DFT results

With PET-OMat-S (machine-learned potential), we obtain for HfMoRhTa in P4mm a V/N of 17.1 Å^3/atom. Calculations on IrPt₁₀Rh in C2/m (+4.5% (001) biaxial strain, out-of-plane dimension fixed) with PET-MAD-S 1.6 (machine-learned potential) yield a lowest q = 0 optical phonon frequency ν_opt (minus sign if imaginary) of 62.94 cm^-1.